{"formula": "tetragonal Ba4Zr3O10", "sg": "I4/mmm", "case": "(1 0 0) slab, Ba4Zr3O10 termination above Ba4Zr3O10", "xc": "r2SCAN", "filled surface states above valence top [eV]": 0.70, "tensile surface stress averaged over directions [N/m]": 1.6}
{"formula": "breyite (CaSiO3)", "sg": "P-1", "case": "(0 1 1) slab, O termination above CaO2", "xc": "r2SCAN", "filled surface states above valence top [eV]": 0.80, "empty surface states below conduction bottom [eV]": 0.13, "tensile surface stress averaged over directions [N/m]": 0.7}